DFT-PBEsol run on Ti3Fe8Pt (space group P3m1), neutral Ti vacancy (next to 12 Fe, 1 Pt and 3 Ti), 36-atom cell finished: density of electronic states g(E) within roughly 0.4 eV on either side of the Fermi level = 1.172 states/eV per atom, DOS spin polarization near EF = -3.87 %, net spin magnetic moment per cell = 26.21 μB, maximum local spin moment = 1.579 μB
BEEF-vdW run on HfNb11Mn8Ru4 (space group I4/mmm) finished: density of electronic states g(E) within roughly 0.4 eV on either side of the Fermi level = 0.743 states/eV per atom
OFR2 run on Ru3PtPd2Si3 (space group Pm), neutral Si-on-Pd antisite (3-fold site), 36-atom cell (remark: doubtful: the cell, or its vacuum, may be too small for this result) finished: density of electronic states g(E) within roughly 0.4 eV on either side of the Fermi level = 0.646 states/eV per atom
DFT-HSE06 run on tetragonal V2Rh9Al (space group P4/mmm) finished: density of electronic states g(E) within roughly 0.4 eV on either side of the Fermi level = 0.494 states/eV per atom
HSE12s run on hexagonal Mn2Ge (space group P63/mmc) finished: density of electronic states g(E) within roughly 0.4 eV on either side of the Fermi level = 0.457 states/eV per atom, DOS spin polarization near EF = -31.02 %, maximum local spin moment = 4.582 μB
DFT-PBEsol run on hexagonal SrPd2Ga3 (space group P6/mmm), neutral Ga vacancy defect, simulation box of 36 atoms finished: density of electronic states g(E) within roughly 0.4 eV on either side of the Fermi level = 0.506 states/eV per atom
TASK run on trigonal Co7Ag5Cu2 (space group P3m1), Ni-on-Co substitution (site 1 of 7), doped with 3.57% nickel finished: density of electronic states g(E) within roughly 0.4 eV on either side of the Fermi level = 0.576 states/eV per atom, DOS spin polarization near EF = -60.71 %, net spin magnetic moment per cell = 51.66 μB, maximum local spin moment = 2.027 μB
r2SCAN+SOC run on tetragonal ordered Y4Ge2.5Sn0.5 (space group I-4), As-on-Ge substitution (site 1 of 2), 1 of 10 replaced finished: density of electronic states g(E) within roughly 0.4 eV on either side of the Fermi level = 0.523 states/eV per atom
DFT-PBEsol run on tetragonal MnFe3Al4 (space group P4/mmm), Co-on-Fe substitution (site 2 of 2), 1 of 12 replaced finished: density of electronic states g(E) within roughly 0.4 eV on either side of the Fermi level = 0.968 states/eV per atom, DOS spin polarization near EF = -51.82 %, net spin magnetic moment per cell = 14.45 μB, maximum local spin moment = 2.195 μB
HISS run on tetragonal NbPd5Zn (space group P4/mmm) finished: density of electronic states g(E) within roughly 0.4 eV on either side of the Fermi level = 0.151 states/eV per atom
DFT-r2SCAN run on K3Mn2O8 (space group R-3m), neutral Mn vacancy, 26-atom cell finished: density of electronic states g(E) within roughly 0.4 eV on either side of the Fermi level = 0.384 states/eV per atom, DOS spin polarization near EF = 47.40 %, net spin magnetic moment per cell = 6.999 μB, maximum local spin moment = 1.515 μB
DFT-r2SCAN run on orthorhombic Ru2Co2Cu4Al7Cd (space group Imm2), pair in the middle configuration finished: density of electronic states g(E) within roughly 0.4 eV on either side of the Fermi level = 0.299 states/eV per atom